Simulation summary

Within DD-RSH-CAM, an aluminum-for-indium substitution (site 4 of 4) in In4N5Sc (#8) (1 in 12) is found to have a calculated largest gap near EF of 1.723 eV and a calculated energy of the lowest unoccupied state relative to the highest occupied state of 1.723 eV.

A neutral H interstitial in CsVF3 (Pm-3m) (30-atom cell, from the pure elements) was studied in DFT-r2SCAN, where its formation enthalpy equals 2.20 eV.

Within DFT-PBEsol, SnTe5Tl2 (#69) is found to have a c-axis lattice parameter of 15.03 Å.

Within LAK, Au4In4Te7Se (Cm) (remark: doubtful: it includes the strain energy of another functional's geometry) is found to have a mixing energy relative to AuInTe2 and AuInSe2 in the I-42m structure of 2.985 meV per atom.